DFT results

B2GP-PLYP-D3(BJ)//ωB97X-D3(BJ) run on gaseous TeO, name: tellurium monoxide (remark: the singlet is spin-contaminated, so the true gap is probably about twice this) finished: S–T gap E_singlet − E_triplet (without ZPVE) = 0.27 eV
CCSD(T)//ωB97X-D3(BJ) run on gas-phase dissociative electron attachment e⁻ + InMe(NH3) → In(NH3) + CH3⁻ (remark: not checked against measurements) finished: thermochemical onset at 0 K = 2.22 eV
HSE run on CuAu-I ordered InGaAs2, vacancy–H complex (V_In–H_i), ordered alloy, lowest-energy configuration for each charge state (remark: not checked against measurements) finished: (-1/-2) charge transition level above the VBM at -1.5% hydrostatic volume change = 0.441 eV, (-1/-2) charge transition level above the VBM at +1.5% hydrostatic volume change = 0.437 eV, ε(-1/-2) − E_VBM at -2% biaxial (001) strain = 0.472 eV, ε(-1/-2) − E_VBM at +2% biaxial (001) strain = 0.394 eV, thermodynamic transition level (-1/-2) relative to the valence band maximum, uniaxial stress along [100] (tetragonal axes) giving -1% strain, energetically preferred orientation = 0.432 eV, thermodynamic transition level (-1/-2) relative to the valence band maximum, uniaxial stress along [100] (tetragonal axes) giving +1% strain, energetically preferred orientation = 0.421 eV
RPBE//rev-vdW-DF2 run on RhCl2 on the Al/Rh-terminated (110) surface of RhAl (remark: the same calculation in rev-vdW-DF2 missed its lab check) finished: formation energy relative to Rh(s), HCl(g) and H2(g) = -0.96 eV
r²SCAN+rVV10 run on monoclinic (P21/c) HfO2 with La on 6.25% of the cation sites, Gd on 6.25% of the cation sites and compensating vacancies on 3.12% of the O sites, stress-free, one quasi-random Hf28La2Gd2O62 cell (remark: not checked against measurements) finished: E − E_Pca2_1 = -11.3 meV per formula unit
RPBE//rev-vdW-DF2 run on surface step SiF2N(CH3)2(ads) → SiFN(CH3)2(ads) + F(ads) on CsCl-structured RuSi(110) with mixed Ru/Si termination (remark: not checked against measurements) finished: reaction energy relative to isolated adsorbed species, without coadsorbate interactions = 0.62 eV
r²SCAN+rVV10 on rescaled rev-vdW-DF2 geometries run on N substituting for one Ru atom at a depth of 2.1 Å in Al/Ru-terminated RuAl(110), relaxed N position: off-site (remark: the same calculation in rev-vdW-DF2 missed its lab check on pure metals; the slab may have a lower magnetic state) finished: substitution energy of N for Ru (N referenced to gas-phase NH3 minus 3/2 H2, Ru to solid Ru) = 2.44 eV, energy of the impurity at this site relative to the same kind of site 4.2 Å deep (negative means more stable here) = -0.50 eV
r²SCAN+rVV10 run on amorphous HfO2 with 6.7×10¹⁴ OH/cm², reaction O-H* + ZrCp(NMe2)3 → O-Zr(C5H5)(NMe2)2* + HNMe2 (first ligand exchange), 1.19 nm² slab cell (remark: not checked against measurements; one patch of a glass that a learned potential made) finished: binding energy before reaction (negative if bound) = -1.63 eV, reaction energy for the lowest-energy site found, between separated reactants and separated products = -2.00 eV
ωB97M-V//ωB97X-D3(BJ) run on oxidative addition reaction Pt(CH2CHCH2)2 + HI → PtH(CH2CHCH2)2I in the gas phase (remark: this method missed its lab check on activation energies) finished: activation enthalpy at 298 K relative to the separated reactants on the singlet surface = 28.1 kJ mol⁻¹
optB88-vdW//rev-vdW-DF2 run on CH3OH* → CH3O* + H* on Mo(110) already carrying 2.7 × 10¹⁴ CH2CHCH2/cm², simulation cell of 1.12 nm² in the surface plane (remark: the same calculation in rev-vdW-DF2 missed its lab check on clean surfaces' barriers) finished: activation energy from the adsorbed reactant = 0.29 eV, reverse activation energy relative to the separately adsorbed products = 1.89 eV, transition-state energy relative to that on the clean surface, both referenced to the gas phase = 0.18 eV
transition-state theory on r²SCAN+rVV10 run on glassy AlN, reaction Al-N + H2 → Al-H + H-N of one molecule with one Al-N bond, one typical reaction site, bond length 1.97 Å, first shell of the attacked Al: 4 N, of the leaving N: 4 Al at 89°, 107° and 112° to the bond (remark: not checked against measurements; a learned potential made the glass; other bonds change too; the search is unsure in glasses with a metal; leaves out any barrier to the bond's final parting; no tunnelling or back reaction) finished: log10 of the first-order rate constant in s⁻¹ at 400 °C for a molecule adjacent to the bond = 3.8, lg r at 400 °C (reaction frequency r per bond in s⁻¹, gas uptake equilibrated at 1 bar) = -12.9, log10 of the first-order rate constant in s⁻¹ at 900 °C for a molecule adjacent to the bond = 7.4, lg r at 900 °C (reaction frequency r per bond in s⁻¹, gas uptake equilibrated at 1 bar) = -4.8
CCSD(T)//ωB97X-D3(BJ) run on gas-phase dissociative ionization e⁻ + InMe(iPr) → In(iPr)⁺ + CH3 + 2 e⁻ (remark: not checked against measurements) finished: thermochemical onset at 0 K = 7.81 eV
rev-vdW-DF2 run on Ru(0001) with subsurface interstitial H, most favorable subsurface site in the 2.15–4.3 Å depth range for the most weakly adsorbed atom at a coverage of 15.7 H atoms per nm² (9 per supercell), the rest left on the surface (remark: this method missed its lab check on pure metals) finished: ΔE relative to on-surface H = 0.86 eV
PBEsol ΔSCF on r²SCAN+rVV10 geometries run on hydroxylated α-Al2O3(0001) termination with 15.3 μ-OH/nm², O atom (in a molecule with no bond to the surface; bonded to H and C; accepting an H bond from O, donating an H bond to O) of intact adsorbed hexafluoroacetylacetone (enol), areal coverage of 0.73 per square nanometer (remark: its lab check passed, but had no case like this; at best metastable, as a reacted form is lower; less sure, as electrons probably drifted into a level that the hole pulls down) finished: O 1s binding energy (referenced to the vacuum level of the adsorbate-free surface, calibrated to one measured line) = 539.09 eV, binding energy offset of the oxygen 1s photoemission peak from the substrate's own peak = 4.75 eV
transition-state theory on rev-vdW-DF2//r²SCAN+rVV10 run on a-Si3N4 with 4.3 NH2/nm² and 4.3 NH/nm², reaction [C3H4F3S]* + MoO2Cl2 → Cl* + [C3H4F3S]MoO2Cl at a full inhibitor layer of CF3C2H4SH (bound by CF3C2H4SH + NH2* → C3H4SF3* + NH3; 3.4 per nm²), less one molecule per cell,, A = 1.16 nm², P = 10 Pa (remark: not checked against measurements; a higher saddle may lie on the way; a lower path may exist; an unconfirmed saddle; its edge-sharing tetrahedra may be unusually reactive; one patch of a glass that a learned potential made; the by-product is still bonded; the reference layer relaxed to a lower form; the slab has a lower form; with estimated vibrations) finished: log10 of the net rate per site in s⁻¹ at 250 °C, ignoring competing reactions = -9.5, log10 of the net rate per site in s⁻¹ at 400 °C, ignoring competing reactions = -7.6, log10 of the net rate per site in s⁻¹ at 550 °C, ignoring competing reactions = -6.4
RPBE//rev-vdW-DF2 run on dissociation of adsorbed CH3CH2CH2CH2 into adsorbed CH3CH2CH2CH and H on the Al/Sc-terminated Al3Sc(111) surface (remark: not checked against measurements) finished: reaction energy relative to isolated adsorbed species, without coadsorbate interactions = -0.16 eV